First-principles data

When Sc₃C₂Cl (P3̄m1, no. 164) is calculated with r²SCAN+rVV10, the K0 is 112 GPa.
When BaTiO₃ (Pnma, no. 62) is calculated with r2SCAN, the enthalpy of formation is -3.27 eV atom⁻¹. When BaTiO3 (P4mm) is measured, the formation enthalpy is -394.8 kcal/mol.
When CaYSiO₃N (Pnma, no. 62) is calculated with r2SCAN, the enthalpy of formation is -2.89 eV atom⁻¹.
We ran GW (G0W0 from r²SCAN) on Ca₅In₂Sb₆ (Pbam, no. 55) (start: r²SCAN) and found that its calculated band gap Eg is 0.78 eV. In experiments on it, the optical gap is 0.64 eV (Ca5Ga2As6 type, optical absorption).
We ran DD-RSH-CAM with spin-orbit coupling on LuBeAlO₄ (Pnma, no. 62) and found that its calculated DD-RSH-CAM minimum direct gap minus fundamental gap is 0.00 eV.
When Ba₄Fe₃Cr(SO₄)₈ (P1, no. 1) is calculated with r²SCAN+U, the G is 23 GPa and the elastic modulus is 59 GPa.
We ran r²SCAN+rVV10 on FeAl₂Te₄ (R3̄m, no. 166) and found that its G is 18 GPa and its elastic modulus is 44 GPa.
We ran r2SCAN on the (130) surface of Zr3FeSb3 (Cmc21) and found that its surface energy per unit area is 0.90 J m⁻².
We ran r2SCAN on KY4Th3As6Te2 (R-3m) and found that its mass per unit volume is 6.65 g/cm^3.
When Sn3O4 (Pca21) is calculated with HSE06, the calculated Eg (direct) is 1.79 eV and the calculated E_gap with SO coupling is 1.60 eV. In the lab, Sn3O4 (phase not stated) shows an optical gap of 2.73 eV (microwave-hydrothermal flower-like microspheres).
We ran r²SCAN+rVV10 on Mg₁₈GeSe₆S₁₃ (R3, no. 146) and found that its mass per unit volume is 3.31 g/cm^3, its decomposition energy ΔEd (compound minus competing phases) is 30 meV/atom and its cohesive energy is 3.98 eV atom⁻¹.
When the (001) surface of K2SrAl4Si4 (I4/mmm) is calculated with r2SCAN, the electron work function is 1.57 eV.